| Crystal | Symmetry | experiment | Functional | Result |
|---|---|---|---|---|
| NdNiB5O10 | P21/c | - | r²SCAN+U shifted to the HSE06 gap | n(589 nm) at 10° from the a axis 1.75; refractive index along the b axis at 589 nm 1.78; refractive index at 589 nm for light polarized nearly perpendicular to the ab plane 1.79 |
| FeAs4 | #15 | - | r²SCAN shifted to the HSE06 gap | n(589 nm) at 13° from the a axis 4.89; refractive index along the b axis at 589 nm 4.90; n at 589 nm along the indicatrix axis 15° from the crystallographic c axis 4.96 |
| Cs3MgSn2Cl9 | #164 | - | r²SCAN+rVV10 shifted to the HSE06 gap | no(589 nm) 2.03; n (E ∥ c, λ = 589 nm) 2.04 |
| NaLiTl2I4 | #10 | - | r²SCAN+rVV10 shifted to the HSE06 gap | refractive index along the b axis at 589 nm 2.26; RI at 589 nm (along a) 2.26; refractive index at 589 nm normal to the ab plane 2.40 |
| Ba2La2MgTi3O12 | P-3 | - | r²SCAN shifted to the HSE06 gap | no(589 nm) 2.30; n (E ∥ c, λ = 589 nm) 2.28 |
| RbPbBr3 | #63 | - | r²SCAN shifted to the HSE06 gap with spin–orbit coupling | RI at 589 nm (along a) 2.17; refractive index along the b axis at 589 nm 2.11; n (E ∥ c, λ = 589 nm) 2.25 |
| Li2AgTcF8 | Cmmm | - | r²SCAN shifted to the HSE06 gap | RI at 589 nm (along a) 1.61; refractive index along the b axis at 589 nm 2.04; n (E ∥ c, λ = 589 nm) 2.44 |
| NaRhF6 | C2/m | - | r²SCAN shifted to the HSE06 gap | n(589 nm) at 11° from the a axis 1.58; refractive index along the b axis at 589 nm 1.91; n at 589 nm along the indicatrix axis 23° from the crystallographic c axis 2.50 |
| C16H12Cl4N2 | P21/c | - | r²SCAN+rVV10 shifted to the HSE06 gap | refractive index along the b axis at 589 nm 1.81; refractive index at 589 nm for light polarized nearly perpendicular to the ab plane 1.96; n(589 nm) at 3° from the a axis 2.39 |
| Y2H2IBr3 | #156 | - | r²SCAN+rVV10 shifted to the HSE06 gap | no(589 nm) 2.25; n (E ∥ c, λ = 589 nm) 2.17 |
| VCl3 | #2 | - | r²SCAN+U+rVV10 shifted to the HSE06 gap | n at 589 nm along the indicatrix axis 48° from the crystallographic c axis 1.90; real part of the refractive index at 589 nm with the electric field 27° off the b axis 2.09; n at 589 nm along the indicatrix axis 60° from the crystallographic c axis 2.11 |
| KSb3O5 | P21/c | - | r²SCAN shifted to the HSE06 gap | n(589 nm) at 28° from the a axis 2.00; refractive index along the b axis at 589 nm 2.05; n at 589 nm along the indicatrix axis 58° from the crystallographic c axis 2.11 |
| Tl3OF | #11 | - | r²SCAN+rVV10 shifted to the HSE06 gap | refractive index nearly perpendicular to (100) at a wavelength of 589 nm 3.02; refractive index along the b axis at 589 nm 3.10; n at 589 nm along the indicatrix axis 4° from the crystallographic c axis 3.48 |
| Ra2ZnBi2 | Ibam | - | r²SCAN+rVV10 shifted to the HSE06 gap | RI at 589 nm (along a) 4.04; refractive index along the b axis at 589 nm 3.94; n (E ∥ c, λ = 589 nm) 3.85 |
| AgRhSe2 | #194 | - | r²SCAN shifted to the HSE06 gap | no(589 nm) 4.63; n (E ∥ c, λ = 589 nm) 3.68 |
| TlBO2 | #76 | - | r²SCAN shifted to the HSE06 gap | no(589 nm) 2.01; n (E ∥ c, λ = 589 nm) 2.09 |
| FeNb3(PO4)6 | #146 | - | r²SCAN+U shifted to the HSE06 gap | no(589 nm) 1.84; n (E ∥ c, λ = 589 nm) 1.83 |
| CaAgF5 | #2 | - | r²SCAN shifted to the HSE06 gap | n at 589 nm along the indicatrix axis 50° from the crystallographic c axis 1.74; n(589 nm) at 50° from the a axis 1.88; n(589 nm) at 42° from the a axis 2.24 |
| Tl2ErF5 | #71 | - | r²SCAN shifted to the HSE06 gap | RI at 589 nm (along a) 1.70; refractive index along the b axis at 589 nm 1.71; n (E ∥ c, λ = 589 nm) 1.80 |
| RbLiTlBi | R3m | - | r²SCAN+rVV10 shifted to the HSE06 gap | no(589 nm) 4.15; n (E ∥ c, λ = 589 nm) 3.27 |
| CsSmMnSe3 | #63 | - | r²SCAN+rVV10 shifted to the HSE06 gap | RI at 589 nm (along a) 2.47; refractive index along the b axis at 589 nm 2.26; n (E ∥ c, λ = 589 nm) 2.52 |
| NaNiRuF6 | #12 | - | r²SCAN+U shifted to the HSE06 gap | RI at 589 nm (along a) 1.50; refractive index at 589 nm normal to the ab plane 1.53; refractive index along the b axis at 589 nm 1.56 |
| C22H12MnO8 | P-1 | - | r²SCAN+rVV10 shifted to the HSE06 gap | n(589 nm) at 45° from the a axis 1.62; real part of the refractive index at 589 nm with the electric field 44° off the b axis 1.91; real part of the refractive index at 589 nm with the electric field 46° off the b axis 2.17 |
| MnGaBrCl4 | #12 | - | r²SCAN+U+rVV10 shifted to the HSE06 gap | refractive index along the b axis at 589 nm 1.73; n(589 nm) at 16° from the a axis 1.79; n at 589 nm along the indicatrix axis 11° from the crystallographic c axis 1.83 |
| C26H40FeN2O2 | #2 | - | r²SCAN+rVV10 shifted to the HSE06 gap | real part of the refractive index at 589 nm with the electric field 21° off the b axis 1.63; refractive index nearly perpendicular to (100) at a wavelength of 589 nm 1.69; n at 589 nm along the indicatrix axis 9° from the crystallographic c axis 1.74 |
| Na2MoO4 | Fddd | Na2MoO4 (Fd-3m): refractive index = 1.714 | r²SCAN shifted to the HSE06 gap | RI at 589 nm (along a) 1.80; refractive index along the b axis at 589 nm 1.86; n (E ∥ c, λ = 589 nm) 1.79 |
| CuAl6(PO4)4(OH)8·4H2O | #2 | - | r²SCAN shifted to the HSE06 gap | n(589 nm) at 32° from the a axis 1.57; n(589 nm) at 59° from the a axis 1.58; real part of the refractive index at 589 nm with the electric field 50° off the b axis 1.62 |
| BaSrSi | #62 | - | r²SCAN shifted to the HSE06 gap | RI at 589 nm (along a) 3.52; refractive index along the b axis at 589 nm 3.19; n (E ∥ c, λ = 589 nm) 4.10 |
| TlBa2DyS5 | #36 | - | r²SCAN+rVV10 shifted to the HSE06 gap | RI at 589 nm (along a) 2.82; refractive index along the b axis at 589 nm 2.54; n (E ∥ c, λ = 589 nm) 2.80 |
| RbTaOCl4 | C2 | - | r²SCAN+rVV10 shifted to the HSE06 gap | refractive index along the b axis at 589 nm 1.92; n at 589 nm along the indicatrix axis 46° from the crystallographic c axis 1.97; n(589 nm) at 27° from the a axis 1.99 |
| SbO(PO4) | #19 | - | r²SCAN shifted to the HSE06 gap | RI at 589 nm (along a) 1.70; refractive index along the b axis at 589 nm 1.70; n (E ∥ c, λ = 589 nm) 1.69 |
| BaSrTe2 | R-3m | - | r²SCAN+rVV10 shifted to the HSE06 gap | no(589 nm) 2.51; n (E ∥ c, λ = 589 nm) 2.52 |